DFT results

DFT (PBEsol) gives ZnGa2S2Te2 [P1] an average volume per atom of 25.0 Å^3/atom.
r2SCAN+rVV10 predicts that MnPtBr6 [R-3] has an average volume per atom of 25.6 Å^3/atom.